Relaxed structures from a DFT study of interstitial O near the interface of orthorhombic Hf0.5Zr0.5O2(100) on amorphous Al2O3

They can include metastable forms and reference structures, such as a clean host or a free molecule. Learned potentials proposed many of the starting structures, and made any amorphous part.

A periodic cell (Al54Hf25O182Zr25, charge +1, net moment 1 μB), relaxed in r2SCAN:
286
Lattice="11.3069 0 0 0.0483 11.343 0 0 0 24.4208" pbc="T T T"
O 7.111 3.961 0.043
O 6.208 1.586 0.083
O 3.618 8.179 0.098
O 7.492 8.719 0.121
O 4.494 10.765 0.087
O 1.386 3.409 0.165
O 4.692 4.481 0.214
O 8.617 6.128 0.151
O 10.075 10.086 0.367
O 8.982 2.179 0.485
O 11.128 6.455 0.513
O 1.824 10.988 0.503
Zr 6.434 11.083 0.927
Zr 4.143 6.386 1.038
Zr 1.919 1.648 1.129
Zr 8.867 4.26 1.136
Zr 11.101 8.332 1.217
Hf 5.548 3.038 1.441
Hf 1.076 5.073 1.405
Hf 3.259 9.729 1.447
Hf 9.878 0.622 1.528
Hf 7.545 7.221 1.49
O 3.796 1.822 1.79
O 8.18 10.949 1.957
O 10.654 4.043 2.061
O 1.555 8.595 2.052
O 5.929 6.175 2.22
O 9.446 7.921 2.407
O 0.417 1.14 2.482
O 7.316 3.412 2.549
O 2.801 5.641 2.518
O 5.1 10.207 2.454
O 6.076 1.214 2.683
O 3.875 7.998 2.718
O 1.637 3.398 2.774
O 8.371 5.676 2.787
O 10.595 10.262 2.829
O 0.382 6.405 3.097
O 7.109 8.542 3.102
O 2.652 10.949 3.097
O 9.402 1.762 3.203
O 4.884 3.938 3.205
Zr 4.36 0.648 3.697
Zr 8.818 9.667 3.686
Zr 11.149 2.903 3.763
Zr 6.593 5.133 3.848
Zr 2.125 7.431 3.768
Hf 7.563 1.852 4.048
Hf 3.078 4.093 4.092
Hf 9.886 6.379 4.053
Hf 5.338 8.661 4.065
Hf 0.812 10.912 4.065
O 3.181 2.031 4.606
O 10.003 4.35 4.646
O 0.964 8.873 4.633
O 7.723 11.123 4.599
O 5.452 6.62 4.691
O 0.157 1.29 5.115
O 2.423 5.831 5.124
O 9.229 8.105 5.083
O 4.698 10.396 5.085
O 6.95 3.541 5.174
O 5.808 1.316 5.348
O 1.317 3.564 5.398
O 8.097 5.849 5.381
O 3.564 8.133 5.364
O 10.373 10.384 5.393
O 8.854 2.036 5.809
O 4.362 4.306 5.829
O 11.136 6.574 5.804
O 6.638 8.854 5.8
O 2.094 11.097 5.81
Zr 1.97 1.802 6.384
Zr 8.76 4.098 6.394
Zr 4.24 6.374 6.388
Zr 11.028 8.641 6.361
Zr 6.526 10.913 6.356
Hf 10.006 0.636 6.678
Hf 5.511 2.888 6.717
Hf 0.982 5.158 6.707
Hf 7.783 7.434 6.701
Hf 3.259 9.711 6.697
O 3.802 1.739 7.268
O 10.598 4 7.282
O 6.092 6.304 7.264
O 1.548 8.569 7.281
O 8.358 10.822 7.264
O 0.471 1.131 7.725
O 7.276 3.42 7.747
O 2.748 5.667 7.714
O 5.045 10.208 7.712
O 9.547 7.963 7.764
O 6.175 1.151 8.004
O 1.637 3.406 8.049
O 8.464 5.689 7.996
O 3.905 7.961 7.984
O 10.71 10.209 7.983
O 9.425 1.776 8.459
O 4.922 3.997 8.484
O 0.386 6.285 8.463
O 7.194 8.556 8.483
O 2.69 10.828 8.47
Zr 4.406 0.595 9.009
Zr 11.125 2.894 9.024
Zr 6.64 5.183 9.019
Zr 2.121 7.395 8.992
Zr 8.93 9.726 9.006
Hf 3.122 4.04 9.347
Hf 5.368 8.599 9.317
Hf 0.838 10.872 9.273
Hf 7.624 1.886 9.356
Hf 9.89 6.392 9.357
O 5.388 6.551 9.849
O 3.226 2.002 9.935
O 0.979 8.848 9.943
O 7.742 11.146 9.887
O 10.061 4.361 9.986
O 0.193 1.237 10.301
O 7.078 3.607 10.313
O 2.483 5.758 10.256
O 4.825 10.345 10.319
O 9.302 8.147 10.432
O 8.092 5.901 10.58
O 3.533 8.08 10.634
O 10.33 10.465 10.6
O 5.779 1.403 10.683
O 1.326 3.531 10.724
O 6.785 8.82 11.058
O 8.848 1.96 11.166
O 11.125 6.621 11.186
O 2.087 10.982 11.15
O 4.407 4.27 11.255
Zr 1.879 1.64 11.513
Zr 4.122 6.314 11.631
Zr 11.051 8.782 11.639
Zr 6.645 10.996 11.606
Zr 8.636 4.132 11.66
Hf 0.82 5.085 11.925
Hf 7.998 7.389 12.025
Hf 3.171 9.536 12.02
Hf 10.039 0.622 12.183
Hf 5.316 2.734 12.25
O 5.98 6.995 12.342
O 10.475 4.11 12.647
O 5.064 10.059 12.573
O 2.399 5.951 12.744
O 8.481 10.633 12.703
O 3.417 1.942 12.783
O 1.5 8.508 12.805
O 0.403 1.644 12.941
O 7.085 3.401 12.968
O 8.351 5.678 13.121
O 9.725 8.071 13.15
O 11.171 10.362 13.107
O 6.168 0.938 13.193
O 3.893 7.74 13.424
O 9.418 1.963 13.88
O 1.381 3.88 13.896
O 7.458 8.168 13.944
O 5.527 9.848 13.897
O 2.93 10.338 13.941
Al 10.967 2.974 13.957
Al 5.675 7.759 14.046
Al 2.175 7.152 14.089
Al 8.686 9.491 14.134
Al 2.879 2.872 14.207
O 4.417 3.748 14.155
Al 1.218 9.907 14.249
Al 7.874 2.658 14.355
O 0.348 6.356 14.469
O 5.949 6.007 14.717
Al 6.321 0.212 14.825
Al 7.725 5.692 14.777
Al 10.216 7.335 14.768
Al 4.484 5.128 15.21
Al 4.151 9.877 15.221
O 1.642 8.408 15.322
O 7.785 10.52 15.298
O 8.093 4.074 15.426
Al 0.979 4.941 15.415
O 2.789 5.805 15.352
O 10.078 9.033 15.406
O 6.957 1.726 15.475
O 2.27 2.115 15.568
O 10.813 3.844 15.594
O 5.158 8.347 15.667
O 0.781 10.966 15.664
O 8.965 6.553 15.752
O 5.024 11.311 15.92
Al 1.618 0.919 16.56
Al 11.003 9.968 16.62
Al 9.374 3.917 16.682
O 3.179 9.947 16.69
O 4.456 4.858 16.958
Al 2.185 8.604 17.021
Al 8.173 10.263 17
Al 6.092 8.092 17.137
Al 7.303 1.932 17.163
O 1.187 5.221 17.226
O 9.055 2.265 17.297
O 6.667 6.387 17.413
O 7.843 8.577 17.359
Al 2.944 5.641 17.501
O 9.779 10.858 17.461
Al 4.316 11.046 17.585
Al 8.571 6.84 17.675
O 7.259 0.26 17.767
O 0.41 1.344 17.792
O 3.111 7.361 17.798
O 0.692 9.156 17.838
O 2.78 0.717 17.893
O 6.434 3.161 17.909
Al 5.949 4.801 17.918
O 9.004 5.037 17.995
O 5.363 9.445 17.985
Al 10.047 1.136 18.298
O 10.33 7.132 18.264
Al 0.226 5.844 18.598
O 5.043 0.31 19.077
Al 1.608 1.105 19.204
O 3.118 5.342 19.314
Al 11.332 8.32 19.324
Al 6.876 0.122 19.48
O 1.221 6.999 19.487
O 5.846 4.921 19.674
O 7.98 6.79 19.714
Al 5.01 9.234 19.665
O 10.196 2.156 19.797
O 1.666 2.862 19.751
O 10.858 4.76 19.802
Al 3.064 7.238 19.775
O 8.822 0.21 19.937
O 5.014 7.481 19.851
O 3.227 9.204 19.869
Al 9.045 5.134 19.965
O 0.513 11.183 19.992
O 9.809 8.9 20.14
O 4.442 2.833 20.349
O 8.104 3.714 20.326
Al 3.052 3.881 20.256
Al 6.308 6.438 20.34
O 6.827 1.623 20.403
Al 0.084 3.228 20.432
O 6.447 10.03 20.384
O 2.722 0.558 20.545
Al 4.396 1.089 20.493
Al 6.266 3.365 20.482
Al 8.606 2.002 20.642
Al 10.24 10.587 20.658
Al 2.038 10.241 20.757
O 0.811 8.934 20.974
Al 8.895 7.692 21.145
O 9.309 5.994 21.576
O 3.042 7.169 21.795
O 2.518 4.3 21.943
O 4.98 0.303 21.989
O 0.219 2.768 22.133
O 6.404 6.252 22.076
O 7.742 8.695 22.053
Al 6.305 10.323 22.123
O 6.22 3.515 22.288
O 8.743 2.064 22.407
O 0.465 6.351 22.439
Al 0.268 8.107 22.414
O 2.765 10.097 22.426
O 10.275 10.574 22.406
O 5.286 8.9 22.535
Al 2.126 5.904 22.639
Al 3.584 8.555 22.793
Al 1.794 2.989 22.921
O 9.869 7.989 22.914
Al 3.617 0.136 23.127
Al 6.576 7.784 23.105
Al 10.055 6.006 23.293
O 2.735 1.613 23.397
Al 7.288 2.489 23.384
Al 10.189 2.473 23.419
Al 6.047 4.977 23.398
Al 8.844 9.585 23.401
O 7.442 10.887 23.373
O 10.034 4.23 23.773
O 0.817 8.942 23.826
Al 0.247 10.683 23.806
O 11.15 1.098 24.224
O 5.922 6.687 24.33
O 2.415 5.84 24.368

A periodic cell (Al54Hf25O182Zr25, charge +2), relaxed in HSE06:
286
Lattice="11.3069 0 0 0.0483 11.343 0 0 0 24.4208" pbc="T T T"
O 7.109 3.967 0.043
O 6.214 1.597 0.092
O 3.616 8.181 0.103
O 7.509 8.705 0.112
O 4.49 10.78 0.089
O 1.387 3.406 0.174
O 4.701 4.497 0.224
O 8.619 6.124 0.162
O 10.065 10.091 0.378
O 8.994 2.201 0.495
O 11.13 6.477 0.513
O 1.813 11 0.511
Zr 6.418 11.1 0.925
Zr 4.139 6.385 1.037
Zr 1.908 1.646 1.125
Zr 8.862 4.261 1.132
Zr 11.091 8.336 1.217
Hf 5.535 3.041 1.448
Hf 1.064 5.077 1.401
Hf 3.243 9.733 1.444
Hf 9.864 0.628 1.534
Hf 7.543 7.223 1.492
O 3.775 1.826 1.81
O 8.153 10.967 1.971
O 10.636 4.067 2.083
O 1.53 8.616 2.065
O 5.916 6.203 2.235
O 9.439 7.931 2.414
O 0.405 1.149 2.481
O 2.783 5.653 2.508
O 5.08 10.217 2.458
O 7.297 3.417 2.551
O 6.048 1.22 2.706
O 3.849 8.006 2.723
O 1.616 3.404 2.778
O 8.354 5.676 2.791
O 10.56 10.283 2.848
O 0.368 6.421 3.1
O 7.096 8.552 3.111
O 2.642 10.953 3.108
O 9.389 1.775 3.212
O 4.872 3.962 3.203
Zr 4.34 0.634 3.698
Zr 8.793 9.663 3.684
Zr 11.131 2.901 3.759
Zr 6.583 5.125 3.836
Zr 2.1 7.431 3.76
Hf 7.55 1.838 4.059
Hf 3.062 4.084 4.085
Hf 9.868 6.375 4.056
Hf 5.318 8.646 4.065
Hf 0.794 10.902 4.066
O 3.191 2.026 4.629
O 0.946 8.871 4.647
O 7.72 11.108 4.643
O 10.015 4.353 4.676
O 5.447 6.611 4.708
O 0.149 1.282 5.114
O 2.407 5.821 5.103
O 9.208 8.106 5.089
O 4.69 10.385 5.104
O 6.931 3.531 5.16
O 5.809 1.29 5.39
O 1.304 3.544 5.387
O 8.081 5.839 5.389
O 3.547 8.117 5.358
O 10.355 10.377 5.414
O 8.842 2.034 5.822
O 4.344 4.293 5.845
O 11.115 6.588 5.807
O 6.614 8.85 5.834
O 2.087 11.096 5.817
Zr 1.951 1.781 6.366
Zr 8.719 4.079 6.394
Zr 4.219 6.346 6.364
Zr 10.993 8.639 6.359
Zr 6.505 10.888 6.374
Hf 9.984 0.621 6.688
Hf 5.484 2.863 6.732
Hf 0.919 5.134 6.672
Hf 7.751 7.412 6.717
Hf 3.244 9.698 6.686
O 3.769 1.725 7.318
O 10.547 3.985 7.316
O 6.064 6.297 7.282
O 1.517 8.59 7.279
O 8.306 10.847 7.343
O 0.452 1.107 7.719
O 7.233 3.411 7.719
O 2.694 5.635 7.671
O 9.512 7.965 7.78
O 5.026 10.182 7.77
O 3.859 7.931 7.947
O 1.571 3.368 8.003
O 8.436 5.671 8.007
O 10.669 10.205 7.997
O 6.121 1.128 8.085
O 9.403 1.737 8.495
O 4.901 3.983 8.524
O 0.363 6.283 8.45
O 2.705 10.795 8.493
O 7.172 8.532 8.559
Zr 2.072 7.391 8.946
Zr 11.092 2.848 9.03
Zr 6.62 5.143 9.019
Zr 8.901 9.72 9.036
Zr 4.373 0.563 9.056
Hf 3.038 4.012 9.226
Hf 9.869 6.387 9.349
Hf 5.301 8.532 9.273
Hf 0.834 10.835 9.265
Hf 7.615 1.759 9.426
O 5.294 6.504 9.791
O 3.224 1.988 9.919
O 0.936 8.814 9.907
O 10.138 4.371 10.042
O 7.67 11.02 10.062
O 7.174 3.541 10.241
O 2.498 5.753 10.186
O 0.244 1.2 10.289
O 9.293 8.157 10.455
O 4.861 10.283 10.504
O 8.091 5.875 10.579
O 3.5 8.112 10.603
O 10.352 10.447 10.624
O 1.349 3.505 10.687
O 5.773 1.354 10.842
O 8.926 1.953 11.168
O 11.073 6.62 11.201
O 6.54 8.45 11.219
O 2.188 10.941 11.174
O 4.161 4.098 11.306
Zr 1.918 1.583 11.503
Zr 8.625 4.079 11.632
Zr 3.987 6.33 11.555
Zr 11.125 8.779 11.643
O 5.374 4.742 11.802
Zr 6.503 10.907 11.8
Hf 0.72 5.014 11.883
Hf 8.165 7.341 12.054
O 6.008 7.402 12.062
Hf 3.406 9.557 12.101
Hf 10.059 0.603 12.2
Hf 5.346 2.684 12.451
O 10.421 4.078 12.698
O 2.28 5.959 12.659
O 8.443 10.647 12.725
O 3.393 1.916 12.836
O 1.568 8.555 12.771
O 0.43 1.652 12.903
O 7.232 3.242 12.992
O 8.287 5.657 13.114
O 11.165 10.348 13.114
O 9.785 8.071 13.174
O 5.253 9.775 13.18
O 6.072 0.884 13.313
O 3.889 7.63 13.328
O 7.468 8.245 13.846
O 1.37 3.894 13.88
Al 5.67 7.954 13.885
O 2.919 10.424 13.911
O 9.518 1.891 13.977
Al 11.017 2.95 13.987
Al 2.125 7.144 14.034
Al 8.708 9.525 14.134
Al 2.85 2.881 14.227
O 4.42 3.714 14.219
Al 1.237 9.925 14.22
Al 8.044 2.706 14.429
O 0.338 6.379 14.497
O 5.922 6.123 14.572
Al 7.691 5.758 14.789
Al 10.243 7.382 14.818
Al 6.42 0.34 14.951
Al 4.489 5.204 15.145
Al 4.19 9.988 15.096
O 2.782 5.823 15.272
O 1.644 8.429 15.273
O 7.776 10.535 15.303
O 8.133 4.154 15.445
Al 0.991 4.962 15.41
O 10.066 9.084 15.417
O 7.053 1.825 15.528
O 5.261 8.554 15.5
O 2.204 2.17 15.592
O 10.833 3.864 15.611
O 0.796 10.987 15.646
O 8.942 6.629 15.737
O 4.997 0.018 15.854
Al 1.606 0.935 16.564
O 3.223 9.964 16.584
Al 11.024 10.008 16.616
Al 9.409 3.974 16.707
O 4.475 4.947 16.903
Al 6.113 8.163 17.025
Al 2.213 8.64 16.965
Al 8.207 10.301 17.007
Al 7.345 2.01 17.233
O 1.212 5.26 17.213
O 9.087 2.329 17.348
O 6.663 6.45 17.336
O 7.849 8.626 17.348
Al 2.96 5.674 17.504
O 9.8 10.898 17.456
Al 4.316 11.039 17.548
Al 8.57 6.892 17.686
O 7.275 0.304 17.753
O 0.418 1.349 17.811
O 3.129 7.396 17.758
O 0.723 9.18 17.809
O 2.779 0.694 17.875
O 6.423 3.23 17.904
Al 5.947 4.873 17.897
O 5.353 9.452 17.936
O 9.002 5.096 17.996
O 10.349 7.168 18.25
Al 10.061 1.157 18.337
Al 0.245 5.878 18.588
O 5.05 0.314 19.043
Al 1.622 1.112 19.207
O 3.135 5.362 19.302
Al 0.051 8.353 19.311
Al 6.883 0.142 19.469
O 1.244 7.03 19.468
Al 5.018 9.252 19.628
O 5.862 4.968 19.658
O 7.984 6.825 19.7
O 10.213 2.176 19.829
O 1.681 2.873 19.754
O 10.872 4.777 19.776
Al 3.078 7.27 19.77
O 3.237 9.225 19.848
O 8.842 0.236 19.919
O 5.016 7.507 19.852
Al 9.056 5.162 19.955
O 0.527 11.193 20.001
O 9.83 8.919 20.135
O 4.456 2.851 20.333
O 8.114 3.739 20.315
Al 3.062 3.9 20.252
Al 6.316 6.475 20.347
O 6.838 1.652 20.37
Al 0.103 3.256 20.439
O 6.447 10.048 20.363
O 2.744 0.565 20.533
Al 4.416 1.102 20.471
Al 6.275 3.401 20.463
Al 8.613 2.032 20.648
Al 10.255 10.601 20.665
Al 2.056 10.251 20.757
O 0.823 8.948 20.974
Al 8.906 7.717 21.143
O 9.319 6.017 21.561
O 3.044 7.185 21.794
O 2.517 4.314 21.938
O 4.994 0.314 21.974
O 7.742 8.72 22.042
O 0.224 2.796 22.142
O 6.419 6.271 22.08
Al 6.312 10.318 22.114
O 6.224 3.539 22.277
O 8.735 2.083 22.414
O 0.467 6.372 22.442
Al 0.267 8.127 22.414
O 2.78 10.105 22.424
O 10.268 10.578 22.412
O 5.295 8.906 22.543
Al 2.127 5.921 22.639
Al 3.595 8.564 22.797
Al 1.8 3.002 22.926
O 9.864 8 22.905
Al 3.63 0.149 23.115
Al 6.587 7.794 23.111
Al 10.056 6.021 23.292
O 2.735 1.619 23.403
Al 7.275 2.509 23.378
Al 10.189 2.491 23.425
Al 6.055 4.994 23.402
Al 8.838 9.591 23.404
O 7.423 10.882 23.391
O 10.037 4.247 23.784
O 0.801 8.958 23.835
Al 0.231 10.692 23.814
O 11.139 1.104 24.228
O 5.92 6.694 24.334
O 2.419 5.838 24.366

A periodic cell (Al54Hf25O182Zr25, charge +1, net moment 1 μB), relaxed in HSE06:
286
Lattice="11.3069 0 0 0.0483 11.343 0 0 0 24.4208" pbc="T T T"
O 6.216 1.596 0.101
O 7.114 3.969 0.064
O 3.621 8.179 0.11
O 7.521 8.693 0.109
O 4.491 10.777 0.094
O 1.389 3.402 0.175
O 4.705 4.496 0.232
O 8.629 6.115 0.167
O 10.074 10.085 0.383
O 8.978 2.191 0.482
O 11.138 6.469 0.516
O 1.817 10.997 0.515
Zr 6.419 11.105 0.942
Zr 4.148 6.385 1.049
Zr 1.916 1.646 1.133
Zr 8.873 4.256 1.145
Zr 11.103 8.328 1.222
Hf 1.076 5.073 1.413
Hf 9.872 0.623 1.544
Hf 5.544 3.042 1.461
Hf 7.555 7.218 1.499
Hf 3.25 9.732 1.456
O 3.783 1.826 1.81
O 8.162 10.964 1.965
O 10.649 4.055 2.083
O 1.541 8.608 2.068
O 5.93 6.193 2.239
O 9.453 7.927 2.413
O 0.418 1.145 2.487
O 2.799 5.646 2.515
O 5.089 10.216 2.463
O 7.311 3.414 2.565
O 6.058 1.218 2.706
O 3.86 8.003 2.73
O 1.628 3.402 2.784
O 8.369 5.673 2.794
O 10.566 10.288 2.859
O 0.386 6.412 3.098
O 7.107 8.553 3.102
O 2.653 10.948 3.115
O 9.402 1.776 3.209
O 4.888 3.956 3.212
Zr 4.352 0.631 3.715
Zr 8.806 9.656 3.696
Zr 11.152 2.89 3.771
Zr 2.117 7.424 3.776
Zr 6.597 5.125 3.853
Hf 7.564 1.839 4.069
Hf 3.079 4.08 4.103
Hf 9.889 6.364 4.067
Hf 5.335 8.642 4.078
Hf 0.81 10.893 4.089
O 3.199 2.019 4.631
O 0.962 8.86 4.647
O 7.742 11.114 4.633
O 10.028 4.339 4.677
O 5.47 6.614 4.712
O 0.163 1.277 5.124
O 2.425 5.819 5.112
O 9.23 8.098 5.082
O 4.706 10.383 5.114
O 6.949 3.531 5.184
O 5.819 1.289 5.373
O 1.323 3.539 5.403
O 8.106 5.826 5.384
O 3.568 8.113 5.375
O 10.385 10.366 5.43
O 8.859 2.03 5.825
O 4.362 4.292 5.836
O 11.142 6.572 5.805
O 6.641 8.855 5.807
O 2.108 11.086 5.829
Zr 1.966 1.777 6.392
Zr 8.753 4.077 6.405
Zr 4.234 6.35 6.392
Zr 11.018 8.624 6.38
Zr 6.52 10.892 6.378
Hf 9.993 0.612 6.708
Hf 5.505 2.864 6.737
Hf 0.963 5.131 6.707
Hf 7.77 7.416 6.707
Hf 3.278 9.688 6.724
O 3.793 1.715 7.31
O 10.575 3.99 7.328
O 6.084 6.271 7.272
O 1.548 8.58 7.288
O 8.328 10.822 7.315
O 0.465 1.102 7.732
O 2.728 5.66 7.686
O 7.272 3.402 7.765
O 9.533 7.952 7.753
O 5.064 10.191 7.789
O 6.156 1.138 8.04
O 1.602 3.369 8.036
O 8.457 5.663 7.993
O 3.919 7.94 7.994
O 10.672 10.194 8.016
O 0.389 6.294 8.443
O 9.413 1.75 8.49
O 4.915 3.979 8.476
O 7.192 8.507 8.482
O 2.712 10.785 8.492
Zr 4.407 0.544 9.036
Zr 11.12 2.841 9.045
Zr 6.633 5.149 8.998
Zr 2.13 7.383 8.961
Zr 8.884 9.718 9.044
Hf 3.109 3.945 9.335
Hf 9.902 6.379 9.332
Hf 0.846 10.812 9.281
Hf 7.612 1.827 9.422
Hf 5.402 8.525 9.405
O 3.189 1.912 9.918
O 5.363 6.491 9.859
O 0.959 8.8 9.911
O 7.721 11.127 9.993
O 10.13 4.371 10.05
O 2.434 5.703 10.198
O 0.218 1.17 10.302
O 7.028 3.583 10.347
O 9.356 8.135 10.399
O 4.783 10.285 10.517
O 8.092 5.896 10.551
O 3.509 8.037 10.645
O 10.336 10.427 10.624
O 5.753 1.321 10.722
O 1.308 3.446 10.705
O 6.766 8.789 11.087
O 8.911 2.012 11.158
O 4.242 4.122 11.177
O 11.088 6.611 11.199
O 2.143 10.898 11.195
Zr 1.897 1.538 11.525
Zr 3.91 6.193 11.578
Zr 11.128 8.768 11.637
Zr 8.604 4.143 11.652
Zr 6.538 10.815 11.706
Hf 0.692 4.988 11.865
Hf 8.085 7.451 11.945
Hf 3.399 9.51 12.106
Hf 10.036 0.608 12.169
Hf 5.324 2.689 12.228
O 6.01 6.782 12.236
O 5.754 5.53 12.531
O 10.397 4.09 12.71
O 2.228 5.934 12.688
O 8.457 10.66 12.71
O 3.416 1.957 12.785
O 1.554 8.528 12.791
O 0.403 1.644 12.915
O 7.143 3.281 12.959
O 8.314 5.729 13.094
O 9.725 8.107 13.145
O 11.166 10.353 13.092
O 6.05 0.845 13.206
O 5.212 9.706 13.21
O 3.882 7.574 13.366
O 7.387 8.241 13.788
O 9.466 1.913 13.941
O 1.349 3.878 13.9
O 2.896 10.428 13.9
Al 10.984 2.946 13.983
Al 5.615 7.936 13.954
Al 2.103 7.139 14.054
Al 8.669 9.515 14.098
Al 2.875 2.904 14.197
O 4.405 3.794 14.152
Al 1.221 9.926 14.207
Al 7.975 2.711 14.377
O 0.307 6.388 14.516
Al 7.706 5.76 14.759
O 5.938 6.142 14.768
Al 10.197 7.382 14.78
Al 6.381 0.333 14.853
Al 4.173 9.992 15.078
Al 4.47 5.201 15.182
O 2.752 5.822 15.312
O 1.632 8.435 15.281
O 7.737 10.524 15.267
O 8.125 4.148 15.405
Al 0.961 4.96 15.412
O 10.035 9.082 15.399
O 7.018 1.804 15.481
O 5.224 8.555 15.548
O 2.277 2.119 15.55
O 10.815 3.852 15.615
O 0.779 10.984 15.637
O 8.914 6.639 15.738
O 4.995 0.013 15.83
Al 1.624 0.924 16.539
O 3.208 9.981 16.579
Al 11.003 9.999 16.596
Al 9.377 3.969 16.687
O 4.44 4.93 16.936
Al 2.202 8.653 16.965
Al 8.183 10.305 16.97
Al 6.091 8.16 17.055
Al 7.318 1.994 17.185
O 1.179 5.25 17.224
O 9.064 2.319 17.317
O 7.831 8.633 17.344
O 6.636 6.465 17.424
O 9.781 10.902 17.433
Al 2.925 5.679 17.502
Al 4.321 11.046 17.534
O 7.264 0.301 17.743
Al 8.547 6.891 17.69
O 0.423 1.352 17.785
O 3.102 7.401 17.769
O 0.702 9.182 17.804
O 2.779 0.698 17.872
O 6.427 3.239 17.855
Al 5.925 4.868 17.911
O 8.992 5.091 17.987
O 5.333 9.459 17.954
Al 10.06 1.167 18.289
O 10.323 7.169 18.26
Al 0.215 5.876 18.591
O 5.047 0.335 19.032
Al 1.618 1.108 19.193
O 3.113 5.365 19.311
Al 11.341 8.354 19.308
Al 6.875 0.141 19.462
O 1.219 7.026 19.472
Al 5.001 9.245 19.642
O 5.85 4.947 19.676
O 7.98 6.817 19.719
O 10.199 2.163 19.801
O 1.671 2.869 19.75
O 10.854 4.768 19.781
Al 3.057 7.266 19.773
O 8.815 0.224 19.938
O 5.001 7.5 19.863
O 3.222 9.219 19.857
Al 9.043 5.158 19.961
O 0.518 11.194 19.994
O 9.821 8.919 20.142
O 8.108 3.732 20.32
Al 3.05 3.9 20.255
Al 6.305 6.466 20.348
O 6.824 1.652 20.369
O 4.444 2.852 20.355
Al 0.088 3.241 20.429
O 6.426 10.053 20.367
O 2.737 0.562 20.525
Al 4.411 1.1 20.47
Al 6.269 3.395 20.498
Al 8.603 2.018 20.639
Al 10.242 10.604 20.665
Al 2.045 10.252 20.759
O 0.815 8.95 20.975
Al 8.903 7.711 21.152
O 9.316 6.009 21.571
O 3.033 7.185 21.803
O 2.507 4.311 21.943
O 4.985 0.312 21.976
O 7.737 8.718 22.042
O 0.218 2.782 22.133
O 6.41 6.265 22.084
Al 6.307 10.319 22.119
O 6.237 3.53 22.304
O 8.74 2.076 22.406
O 0.465 6.368 22.447
Al 0.265 8.123 22.413
O 2.775 10.105 22.426
O 10.271 10.579 22.414
O 5.291 8.903 22.547
Al 2.124 5.918 22.649
Al 3.589 8.563 22.805
Al 1.792 2.995 22.927
O 9.862 7.998 22.904
Al 3.628 0.146 23.123
Al 6.585 7.792 23.113
Al 10.058 6.012 23.298
O 2.731 1.615 23.402
Al 7.304 2.502 23.409
Al 10.189 2.481 23.422
Al 6.06 4.99 23.417
Al 8.837 9.588 23.409
O 7.421 10.878 23.396
O 10.039 4.236 23.786
O 0.806 8.952 23.834
Al 0.235 10.687 23.819
O 11.139 1.102 24.233
O 5.927 6.692 24.34
O 2.425 5.837 24.375
